{"compound": "Ge4SeS3", "space_group": "P-1", "system": "Sb on Se's site, an ordered alloy", "method": "r2SCAN+rVV10 with HSE06 band edges", "remark": "this method missed its lab check", "max. stable charge state q [e]": 1, "lowest stable charge state [e]": -1}
{"compound": "amorphous La2Si2O7", "system": "one triplet O2 molecule, at one cell's bottleneck, in a ring of 3 La, 2 Si and 5 O atoms, centred 1.63 Å from the nearest atom of the undisturbed glass, closest contact O to O 2.34 Å, at the transition state", "method": "r2SCAN+rVV10", "remark": "a learned potential made the glass; bonds of the glass change; the search can miss sites where the gas takes an electron or reacts; one of the path's saddles is unconfirmed, so the barrier may be too low; a lower path may be missing", "largest harmonic wavenumber of the guest species with the host immobilized [1/cm]": 1440, "guest harm. vib. freq. (2nd highest, glass fixed) [1/cm]": 340, "guest harm. vib. freq. (3rd highest, glass fixed) [1/cm]": 280, "4th highest harmonic normal-mode frequency of the gas species with the glass network fixed [1/cm]": 190, "5th highest harmonic normal-mode frequency of the gas species with the glass network fixed [1/cm]": 140}
{"compound": "Mg_n cluster (n = 2) on silylated α-cristobalite SiO₂(101) (OSiMe3 coverage 2.4 nm⁻², OH coverage 2.4 nm⁻²)", "system": "most stable of the structures adsorbed flat", "method": "r2SCAN+rVV10", "shortest Mg-Mg bond length in the cluster [Å]": 3.45, "minimum distance to surface H atoms [Å]": 3.25, "q_B(cluster) [e]": 0.12, "net Hirshfeld spin moment of the cluster [μB]": 0.0, "E_adh, frozen free-cluster reference (positive = bound) [eV]": 0.24}
{"compound": "amorphous In-Ga oxide (In:Ga = 1:2)", "system": "O atom (bonded to 2 In and 1 Ga; 3.59 Å from the defect) at an O vacancy (charge +2; the missing O was bonded to 2 In and 1 Ga; nearest metals Ga at 2.0 Å, In at 2.1 Å, In at 2.5 Å, In at 3.0 Å and In at 3.2 Å)", "method": "r2SCAN", "remark": "such values missed their lab check; a learned potential made the glass", "¹⁷O QCC (C_Q) [MHz]": 5.21, "asymmetry η_Q of the quadrupole coupling tensor": 0.25}